Computed values

Calculations on monoclinic ordered Sb₂S₀.₅Se₂.₅ (C2/m) with PET-OMat-S (machine-learned potential) (remark: without LO-TO splitting) yield a highest phonon wavenumber at q = 0 (without LO–TO splitting) of 210 cm^-1.
With PET-MAD-S 1.6 (machine-learned potential), we obtain for hexagonal Cs₄PRb₂Sb (P6̄m2) (remark: without LO-TO splitting) a highest phonon wavenumber at q = 0 (without LO–TO splitting) of 131 cm^-1.
Calculations on orthorhombic Cu₂Pd₄Pt₂Ru (Imm2) with PET-OMat-S (machine-learned potential) (remark: without LO-TO splitting) yield a highest phonon wavenumber at q = 0 (without LO–TO splitting) of 202 cm^-1.
Calculations on quaternary Heusler CoCrFeGe with LDA (remark: without LO-TO splitting) yield a highest phonon wavenumber at q = 0 (without LO–TO splitting) of 259 cm^-1.
With rVV10, we obtain for monoclinic C₂₆H₁₆Se₂ (P2/c) (remark: without LO-TO splitting) a highest phonon wavenumber at q = 0 (without LO–TO splitting) of 3111 cm^-1.
With MACE-MPA-0 (machine-learned potential), we obtain for W2Ru5Ni (Amm2) (remark: without LO-TO splitting) a highest phonon wavenumber at q = 0 (without LO–TO splitting) of 207 cm^-1.
Calculations on hexagonal Ag₃Co₁₂Pd (P6̄m2) with EAM (force field) (remark: without LO-TO splitting) yield a highest phonon wavenumber at q = 0 (without LO–TO splitting) of 297 cm^-1.
Calculations on tetragonal Au₆BiNi (P4/mmm) with HSE06 (remark: without LO-TO splitting) yield a highest phonon wavenumber at q = 0 (without LO–TO splitting) of 154 cm^-1.
With EAM (force field), we obtain for tetragonal Co₃FeNi₁₂ (P4/mmm) (remark: without LO-TO splitting) a highest phonon wavenumber at q = 0 (without LO–TO splitting) of 317 cm^-1.
Calculations on tetragonal C₂NiTi (P4/nmm) with HSE06 (remark: without LO-TO splitting) yield a highest phonon wavenumber at q = 0 (without LO–TO splitting) of 1368 cm^-1.
With SevenNet-0 (machine-learned potential), we obtain for TiNi2Au (P4/mmm) (remark: without LO-TO splitting) a highest phonon wavenumber at q = 0 (without LO–TO splitting) of 212 cm^-1.
Calculations on tetragonal Au₂MgS₄Si (I4̄2m) with N12 (remark: without LO-TO splitting) yield a highest phonon wavenumber at q = 0 (without LO–TO splitting) of 492 cm^-1.
Calculations on Sc3AuIn2 (P4/mmm) with PBEsol (remark: without LO-TO splitting) yield a highest phonon wavenumber at q = 0 (without LO–TO splitting) of 219 cm^-1.
Calculations on Ba2Mg4Ni2ZnCd (P4mm) with PET-OMat-S (machine-learned potential) (remark: without LO-TO splitting) yield a highest phonon wavenumber at q = 0 (without LO–TO splitting) of 222 cm^-1.
With PBEsol, we obtain for monoclinic AlPbPd₂ (P2₁/c) (remark: without LO-TO splitting) a highest phonon wavenumber at q = 0 (without LO–TO splitting) of 351 cm^-1.
Calculations on cubic CaFe₇O₁₂ (Im3̄) with SevenNet-0 (machine-learned potential) (remark: not the ground state; without LO-TO splitting) yield a highest phonon wavenumber at q = 0 (without LO–TO splitting) of 522 cm^-1.